| Compound | System | Theory | Remark | Defect-induced N 1s BE shift in the initial-state approximation (one atom, 0.0 Å from the defect center) [eV] | Defect-induced initial-state Ga 2p binding-energy shift averaged over 3 atoms 1.8 Å from the defect center [eV] | Defect-induced Ga 2p BE shift in the initial-state approximation (one atom, 2.9 Å from the defect center) [eV] | Defect-induced initial-state N 1s binding-energy shift averaged over 2 atoms 3.0 Å from the defect center [eV] | Initial-state N 1s core-level shift (CLS) in binding energy due to the defect for a single atom at 3.1 Å from its centre (lower in value of 2 inequivalent sites there) [eV] | Defect-induced N 1s XPS binding energy shift in the initial-state approximation, averaged over the 2 atoms forming the higher-valued of 2 sets located 3.1 Å from the center of the defect [eV] |
|---|---|---|---|---|---|---|---|---|---|
| GaN/SiO2 heterostructure formed on the polar surfaces of GaN | N dangling bond (backed by three Ga) (charge -1; 1.0 Å into the GaN from the interface at the N face (000-1) of GaN; nearest its centre are N at 0.0 Å, Ga at 1.8 Å and Ga at 1.8 Å) in a stack | PBEsol on HSE06 geometries | atoms' shifts narrowly missed their lab check; one small model of the interface | -1.98 | -0.93 | -0.54 | -0.65 | -0.64 | -0.53 |